ScIn2Sb2As in P-6m2, No. 187 / r2SCAN+D3(BJ) / formation energy: -0.3 eV/atom